First-principles data

* amorphous W-Si-Al alloy (29 at.% Si and 6 at.% Al, balance W): r²SCAN (remark: a learned potential made the glass; some cells are partly ordered; this method failed its lab check) thermal conductivity κ at 100 K 1.71 W/mK, thermal conductivity κ at 150 K 2.41 W/mK, thermal conductivity κ at 200 K 3.08 W/mK, thermal conductivity κ at 250 K 3.76 W/mK, thermal conductivity κ at 400 K 5.81 W/mK, thermal conductivity κ at 500 K 7.22 W/mK
* a-SiAlON (30.9 at.% Si, 9.7 at.% Al, 25.5 at.% O and 33.9 at.% N): r²SCAN+rVV10 (remark: a learned potential made the glass) constant-volume specific heat (harmonic approximation, 100 K) 0.192 J/(g K), constant-volume specific heat (harmonic approximation, 150 K) 0.349 J/(g K), constant-volume specific heat (harmonic approximation, 200 K) 0.491 J/(g K), constant-volume specific heat (harmonic approximation, 250 K) 0.613 J/(g K), constant-volume specific heat (harmonic approximation, 300 K) 0.716 J/(g K), constant-volume specific heat (harmonic approximation, 400 K) 0.870 J/(g K)
* amorphous Al58La42 oxynitride with 47% N: r²SCAN+rVV10 (remark: a learned potential made the glass) dielectric constant (electronic part) 4.52, static relative permittivity 19.0
* a-Se-Sb-Ge (39 at.% Sb and 21 at.% Ge, balance Se): r²SCAN+rVV10 (remark: a learned potential made the glass) constant-volume specific heat (harmonic approximation, 500 K) 0.261 J/(g K), constant-volume specific heat (harmonic approximation, 600 K) 0.262 J/(g K)
* amorphous lanthanum zirconium oxide (Zr/(La+Zr) = 0.39): r²SCAN+rVV10 (remark: a learned potential made the glass) constant-volume specific heat (harmonic approximation, 100 K) 0.176 J/(g K), constant-volume specific heat (harmonic approximation, 150 K) 0.255 J/(g K), constant-volume specific heat (harmonic approximation, 200 K) 0.310 J/(g K), constant-volume specific heat (harmonic approximation, 250 K) 0.348 J/(g K), constant-volume specific heat (harmonic approximation, 300 K) 0.374 J/(g K), constant-volume specific heat (harmonic approximation, 400 K) 0.404 J/(g K)
* amorphous silicon zirconium lanthanum phosphorus oxide (Zr/(Si+Zr+La+P) = 0.21, La/(Si+Zr+La+P) = 0.14, P/(Si+Zr+La+P) = 0.12): r²SCAN+rVV10 (remark: a learned potential made the glass; this method failed its lab check; its conductivities tend to be low) κ_AF at 600 K 0.780 W/mK
* amorphous tantalum hafnium zirconium oxide (Hf/(Ta+Hf+Zr) = 0.28, Zr/(Ta+Hf+Zr) = 0.1): r²SCAN (remark: a learned potential made the glass) static relative permittivity 17.888
* a-HfScON (33.5 at.% Hf, 5.9 at.% Sc, 30.3 at.% O and 30.3 at.% N): r²SCAN+rVV10 (remark: a learned potential made the glass) constant-volume specific heat (harmonic approximation, 100 K) 0.114 J/(g K), constant-volume specific heat (harmonic approximation, 150 K) 0.167 J/(g K), constant-volume specific heat (harmonic approximation, 200 K) 0.209 J/(g K), constant-volume specific heat (harmonic approximation, 250 K) 0.240 J/(g K), constant-volume specific heat (harmonic approximation, 300 K) 0.264 J/(g K), constant-volume specific heat (harmonic approximation, 400 K) 0.294 J/(g K)